Calculated properties

Crystal  Symmetry  Method  Remark  Result
DyNiSb(110)/Mg2Ge(110) heterojunction  -  r2SCAN+rVV10 with HSE06 band edges  4f levels left out  valence offset (film less substrate) 0.208 eV; conduction offset (film less substrate) 0.219 eV
half-Heusler ScPtSb  -  DD-RSH-CAM with spin-orbit coupling  -  computed excess of the least direct gap over the band gap by DD-RSH-CAM 0.38 eV
OsSb2(101)/BiPO4(10-10)  -  r2SCAN+rVV10  -  shortest distance across 2.10 Å
YSi(010)/α-W(110)  -  r2SCAN+rVV10  -  work of separation 2.66 J/m²; shortest distance across 2.51 Å; contact potential -2.50 eV
I41/amd Mo2N(001) on Fm-3m NiO(100)  -  r2SCAN+rVV10  this method failed a lab check: work of separation  work of separation 3.09 J/m²
LuS(100)/TiN(100)  -  r2SCAN+rVV10  -  work of separation 1.05 J/m²; shortest distance across 2.45 Å; contact potential -0.432 eV
MgGeAs2(110)/Ge(110)  -  r2SCAN+rVV10  -  work of separation 1.92 J/m²; shortest distance across 2.42 Å; interface dipole -0.367 eV
In0.5625Al0.4375P/Al0.25Ga0.75As0.8125P0.1875 on GaAs(001)  -  HSE06 + spin-orbit coupling  -  electron barrier from the first layer into the second 0.0633 eV; hole barrier from the first layer into the second -0.499 eV; computed first layer's gap 2.20 eV; computed second layer's gap 1.77 eV
interface between a-Si0.5Y0.5O1.5N0.17 and 4H-SiC  -  r2SCAN with hybrid band edges  a learned potential made the glass  hole barrier 1.76 eV
BeNb–a-HfO2 interface  -  r2SCAN  a learned potential made the glass; this method failed a lab check: effective work function on HfO₂  effective work function 3.61 eV
P63/mmc YCuO2(11-20) on F-43m CdS(100)  -  r2SCAN+rVV10 with HSE06 band edges  -  valence offset (film less substrate) 0.483 eV; conduction offset (film less substrate) 2.30 eV
ErSb(100)/Ag2BaGeS4(001)  -  r2SCAN+rVV10  this method failed a lab check: work of separation  work of separation 0.576 J/m²
GeSe/WSe2 vdW heterojunction  -  r2SCAN+rVV10  -  binding energy 19.9 meV/Å²; spacing 3.39 Å; interface dipole 0.0816 eV
Pt2Si(100)/cubic La(100)  -  r2SCAN+rVV10  -  work of separation 3.45 J/m²; shortest distance across 2.97 Å; contact potential 2.54 eV
Pm-3m RuAl(100) on Pnma BaCl2(100)  -  r2SCAN+rVV10  -  shortest distance across 2.38 Å; interface dipole 0.430 eV
LaAlO3(10−10) (rhombohedral perovskite type) covered by Ir(001)  -  r2SCAN+rVV10  -  spacing 1.59 Å
Zn4Se3S (110) surface  P-43m  r2SCAN  -  surface energy 0.45 J/m²
TaO2(100)/MgAl2O4(111)  -  r2SCAN+rVV10  this method failed a lab check: work of separation  work of separation 2.41 J/m²
Th(111)/HfTe2(0001)  -  r2SCAN+rVV10  -  work of separation 1.24 J/m²; shortest distance across 3.19 Å; contact potential -1.26 eV
HfNI/In2Se3-oct vdW heterojunction  -  r2SCAN+rVV10  unreliable, as it has next to no gap  binding energy 15.1 meV/Å²; spacing 3.64 Å
GaAs(111)B/trigonal La2O3(0001) heterojunction  -  r2SCAN+rVV10 with HSE06 band edges  -  valence offset (film less substrate) 2.57 eV; conduction offset (film less substrate) -1.39 eV
SrCl2(111)/BaAgSb(0001) heterojunction  -  r2SCAN+rVV10 with HSE06 band edges  -  valence offset (film less substrate) -5.58 eV; conduction offset (film less substrate) 0.708 eV
C2/c Cs2PaF7(001) on P4/mbm RbAlF4(111)  -  r2SCAN+rVV10 with HSE06 band edges  -  valence offset (film less substrate) -0.314 eV; conduction offset (film less substrate) -4.12 eV
WSi2(001)/cubic TaN(100)  -  r2SCAN+rVV10  -  work of separation 3.43 J/m²; shortest distance across 1.78 Å; contact potential 1.52 eV